amorphous Si3N4 film surface with NH2 and NH site densities of 4.3 and 4.3 nm⁻², respectively, reaction [C4H11N]* + MoO2Cl2 → [C4H11N]·MoO2Cl2 at a full inhibitor layer of butylamine (bound by BuNH2 → C4H11N*; 1.7 per nm²), less one molecule per cell,, 1.16 nm² slab cell, gas phase at 10 Pa; transition-state theory on rev-vdW-DF2//r2SCAN+rVV10 (remark: not checked against measurements; its edge-sharing tetrahedra may be unusually reactive; one patch of a glass that a learned potential made; the reference layer relaxed to a lower form; the slab has a lower form; with estimated vibrations); log10 of the net rate per site in s⁻¹, ignoring competing reactions (250 °C): -5.7; log10 of the net rate per site in s⁻¹, ignoring competing reactions (400 °C): -4.3; log10 of the net rate per site in s⁻¹, ignoring competing reactions (550 °C): -3.5
an O vacancy with added H near the interface of amorphous Al2O3 on amorphous InGa3Zn2O8, 0.3 Å into the amorphous InGa3Zn2O8 from interface 1; r²SCAN (remark: one site in one model; one charge is only metastable; the glass itself may hold the carrier; the passivant doesn't stay bonded at the defect; includes a wider rearrangement of the stack; its depth differs with its charge; the same calculation in HSE06 missed its lab check); transition level above valence band of amorphous InGa3Zn2O8 (+3/+1): 1.96 eV
elemental silicon-I, diffusion of the B_Si-V_Si complex, path: the lowest for long-range travel, charge -1; r²SCAN; migration barrier: 2.23 eV
gaseous HfF4(C2H4)⁻, doublet, anion of: (ethylene)tetrafluorohafnium; ωB97X-D3(BJ); Hirshfeld charge on the Hf atom: 0.67 e; least positive Hirshfeld charge on one F atom: -0.35 e; most positive Hirshfeld charge on one F atom: -0.34 e; Hirshfeld charge on the ethylene ligand: -0.30 e; Hirshfeld spin population on the Hf atom: 0.22; Hirshfeld spin population on each F atom: 0.01
Si-N bond breaking by H2O, with assistance from H3PO4, in the water-solvated Si(NH2)3-NHCH3 cluster model of SiCN, associative pathway, 3 additional explicit waters, etchant concentration 1 mol/L; r2SCAN-D4/SMD//B3LYP-D4 (remark: this method missed its lab check; probably overstates the barrier, as another protonated group would leave first; another path, with a much lower barrier, may be taken instead; ωB97M-V's Si-N barriers are far below those from measured etch rates); Gibbs energy barrier at 25 °C (largest rise from the reactants or any minimum reached first): 44.6 kJ/mol; log10 of the Eyring rate per bond in s⁻¹ (25 °C, 1 mol/L of etchant): 5.0
a-In-Ga-Zn-O (In:Ga:Zn = 2:1:1) containing an O_i defect, charge -2, as an oxide ion, with O bonded to Zn at 1.96 Å, Zn at 2.00 Å, Zn at 2.06 Å, In at 2.28 Å; r²SCAN (remark: a learned potential made the glass); highest harmonic wavenumber of the defect's atoms, with the host held: 444 cm-1; Bader charge of that O: -1.28 e
aluminum monophosphide (space group F-43m, cubic), gallium replacing aluminum at the intrinsic stacking fault on the (111) plane, in the q = 0 charge state; r2SCAN (VASP) (remark: not checked against measurements; no larger than its uncertainty); change in the fault energy per 1% of sites (of the Al sites, estimated for a dilute random solution): 0.2 mJ/m²
hydrolytic Si–N scission by liquid H2O in a SiH(OH)2-NHSiH3 cluster representing silicon nitride, microsolvated by 3 additional waters, in pure water, direct adduct-free channel; r2SCAN-D4/SMD//B3LYP-D4 (remark: this method missed its lab check; ωB97M-V's Si-N barriers are far below those from measured etch rates); Gibbs energy barrier at 25 °C (largest rise from the reactants or any minimum reached first): 70.7 kJ/mol; log10 of the Eyring rate per bond in s⁻¹ (25 °C, in pure water): 0.4
elementary step CHCHCHCHCH* + * → CHCHCCHCH* + H* on Mo(110); harmonic transition-state theory on optB88-vdW//rev-vdW-DF2 (remark: the same calculation in rev-vdW-DF2 missed its lab check on barriers); log10 of the forward rate constant in s⁻¹ (200 °C): 9.9; log10 of the forward rate constant in s⁻¹ (300 °C): 10.5; log10 of the forward rate constant in s⁻¹ (400 °C): 11.0; log10 of the backward rate constant in s⁻¹ (300 °C, per site at unit coverages): 5.3
otherwise H-covered GaP(001)-2×2, reaction CH3* → CH3(g) (desorption of a radical) at a surface P atom, one H on each dimer, a neighbouring P bears H, 1.18 nm² cell; rev-vdW-DF2//r2SCAN+rVV10 (remark: not checked against measurements); desorption energy: 3.21 eV
surface reaction SiH3CH3(ads) → SiH2CH3(ads) + H(ads) on C49-TiSi2(021) with Si termination (lattice parameters a < c < b); RPBE//rev-vdW-DF2 (remark: DFT didn't follow the whole path); energy of the transition state relative to the gas-phase reactant: 0.49 eV
cubic rocksalt (B1) Al0.67Sc0.33N with 16.7% gallium substitution on the cation sublattice, relaxed lattice parameters and positions (zero stress), one Al24Sc16Ga8N48 SQS, no configurational averaging; r2SCAN+rVV10; mean Bader charge of Al: 2.52 e; mean Bader charge of Sc: 1.90 e; mean Bader charge of Ga: 1.71 e; mean Bader charge of N: -2.18 e